First-principles data

| formula | symmetry | case | functional | calculated band gap [eV] |
|---|---|---|---|---|
| cesium lithium gold fluoride (Cs2LiAuF6) | #139 | +6.75% shear deformation between [110] and [001] | TASK | 2.20 |
| HMgPRa | #156 | +1% biaxial strain parallel to (0001), zero out-of-plane strain | HSEsol | 2.56 |
| beryllium zinc sulfide (BeZnS2) | #115 | -1.5% (001) biaxial strain | HSE | 3.99 |
| PbMg4Se5 | Imm2 | - | HSE | 2.19 |